Calculated properties

Crystal & Method & Remark & Result \\
\hline
a-Ge26Te14Se60 & r2SCAN+rVV10 & a learned potential made the glass & mass density (ρ) 4.458 g cm⁻³; Young's modulus E 17.1 GPa; average CN 2.54; average distance between bonded atoms 2.429 Å; energy of formation ΔEf -0.141 eV per atom \\
amorphous As37Ge31S32 & r2SCAN with HSE06's shift & a learned potential made the glass; this method failed a lab check: Tauc gap, between like materials & theoretical Tauc band gap 1.02 eV \\